a Ge dangling bond (backed by two Ge and one Si) near the interface of SiO2 on relaxed Si0.25Ge0.75(001), 0.5 Å into the Si0.25Ge0.75 from interface 2, total charge 0, reaction: Ge• + HF → Ge-F + H by r²SCAN+rVV10 (remark: one path at one site in one model; not checked against measurements) -> energy of the initial state relative to the neutral dangling bond alone and HF in the gas -0.40 eV, energy of the final state relative to the neutral dangling bond alone and HF in the gas 1.01 eV, reaction energy from separated reactants to separated products 1.15 eV
a Si dangling bond (backed by two N and one O) near the interface of Si2N2O on Si(001), 3.4 Å into the amorphous Si2N2O from interface 2, total charge 0, reaction: Si• + HF → Si-F + H by LC-ωPBE (remark: one path at one site in one model; the released atom ends up bonded, not free; an end point may not be fully relaxed; the path dips below its start; the reactants have a lower arrangement; not checked against measurements) -> energy of the initial state relative to the neutral dangling bond alone and HF in the gas 0.32 eV